Computed values

[DFT-r2SCAN] low-density a-InGaZnO4 (ρ = 4.75 g/cm³), O atom (bonded to 1 In, 1 Ga and 1 Zn; 3.34 Å from the defect) at interstitial H (charge +1; as a hydroxyl; nearest metals Zn at 2.6 Å, Zn at 2.6 Å and In at 3.1 Å) (remark: not checked against measurements; a learned potential made the glass; without the cell's charged background, about 0.2 eV higher per unit of positive charge; with the core hole its sign may differ): initial-state O 1s binding-energy shift (relative to its element's mean in the defect-free film) = -0.10 eV, initial-state O 1s binding-energy shift (relative to the same atom without the defect) = 0.17 eV